Calculated properties

compound & symmetry & case & method & remark & result \\
\hline
ionizing collision of an electron with a free NiF$_3$ molecule producing NiF$_2$ + F⁺ + 2e & - & - & PBE0-D3(BJ)//ωB97X-D3(BJ) & not checked against measurements & thermochemical threshold at 0 K 19.37 eV \\
[Pd(OH)$_2$(H$_2$O)$_4$]²⁺(aq) ⇌ [Pd(OH)$_3$(H$_2$O)$_3$]⁺(aq) + H⁺(aq) & - & - & LC-ωPBE-D3(BJ)/SMD//B3LYP-D4 with no outer waters and a literature proton hydration energy & the same calculation in ωB97M-V/SMD missed its lab check; the method's mean absolute error on like measurements is 4.1 log units & −log K$_a$ at 25 °C -7.2 \\
rutile cell of 16 TiO$_2$ formula units with 2 Ti replaced with Al and 1 O atom removed & - & (001) film, biaxial strain ε = -2%, minimum-energy configuration among those sampled, Cm space group, ideal rutile coordinates with a ≤ b & GGA-PBEsol & not checked against measurements; the rutile cell can't hold a distortion that may lower it; functionals disagree on whether it's polar; undoped rutile TiO2 comes out much too soft; includes local shifts around the defects & average polar displacement of Ti along a 0.032 Å; average b-axis polar displacement of titanium atoms 0.032 Å; avg. Ti polar shift ∥ c 0.008 Å \\
monolayer WS$_2$ with an adsorbed Cu_5 cluster & - & minimum-energy configuration found, non-reacted with the surface & GGA-PBEsol & the same calculation in r2SCAN+rVV10 missed its lab check & island binding energy per atom with respect to well-separated adatoms (> 0 if bound) 0.93 eV; energy to remove one atom from the cluster as an isolated adatom 1.42 eV; excess energy per atom relative to the bulk metal 1.63 eV; E$_b$ = (E$_{slab}$ + n E$_{atom}$ − E$_{cluster}$/slab)/n 2.44 eV; E_3 + E_2 − E$_N$ (adsorbed clusters, N the total number of atoms) 1.88 eV \\
H$_2$ adsorbed on CO-precovered Rh(111) with 9.9 CO per nm² & - & lateral cell area: 1.01 nm² & optB88-vdW//rev-vdW-DF2 & the same calculation in rev-vdW-DF2 missed its lab check on clean surfaces; it may split as it lands & adsorption energy relative to that on the clean surface (positive = destabilized) 0.31 eV \\
In-Zn-O in the amorphous phase (In:Zn at. ratio 1:3) & - & O atom (bonded to 4 Zn at 1.90 to 2.05 Å), no defects, quench #1 & r2SCAN with semicore states & such values missed their lab check; a learned potential made the glass & ¹⁷O NMR quadrupolar coupling parameter C_Q -1.00 MHz \\
InAl$_7$N$_8$ & Cm & phosphorus interstitial (P$_{\mathrm{i}}$), ordered alloy & r²SCAN & - & r$_{min}$(P–N), charge state q = +3 1.64 Å; r$_{min}$(P–N), charge state q = +1 1.59 Å; r$_{min}$(P–N), charge state q = 0 1.64 Å; r$_{min}$(P–N), charge state q = -1 1.71 Å \\
gas-phase abstraction Al(CH3CH(CH3)O)(CH3)2 + CH3 → Al(CH3CH(CH2)O)(CH3)2 + CH4 & - & - & transition-state theory with Eckart tunneling on ωB97M-V//ωB97X-D3(BJ) & - & log10 rate constant (cm3 molecule-1 s-1, 100 °C, high-P limit) -20.4; log10 rate constant (cm3 molecule-1 s-1, 200 °C, high-P limit) -19.2; log10 rate constant (cm3 molecule-1 s-1, 300 °C, high-P limit) -18.3; log10 rate constant (cm3 molecule-1 s-1, 400 °C, high-P limit) -17.6 \\